| Crystal | Symmetry | Case | Method | Result |
|---|---|---|---|---|
| Gd2Cu2Cd | P4/mbm | 155Gd Mössbauer spectrum | r2SCAN meta-GGA | Gd IS (vs. SmPd3 source) 0.25 mm/s; Gd quadrupole interaction eQV_zz 2.44 mm/s; main component Vzz of the EFG tensor at Gd 5.54 ×10²¹ V/m²; Gd quadrupolar asymmetry parameter ηQ 0.93 |
| GdPaTe4 | #44 | 155Gd Mössbauer spectrum | r2SCAN+rVV10 | Gd IS (vs. SmPd3 source) 0.61 mm/s; Gd quadrupole interaction eQV_zz 2.07 mm/s; main component Vzz of the EFG tensor at Gd 4.70 ×10²¹ V/m²; Gd quadrupolar asymmetry parameter ηQ 0.77 |
| KGdTe4 | P4/nbm | 155Gd Mössbauer spectrum | r2SCAN+rVV10 | Gd IS (vs. SmPd3 source) 0.61 mm/s; Gd quadrupole interaction eQV_zz 1.45 mm/s; main component Vzz of the EFG tensor at Gd 3.29 ×10²¹ V/m²; Gd quadrupolar asymmetry parameter ηQ 0.00 |
| GdInF6 | #225 | 155Gd Mössbauer spectrum | r2SCAN meta-GGA | Gd IS (vs. SmPd3 source) 0.60 mm/s; Gd quadrupole interaction eQV_zz 0.00 mm/s |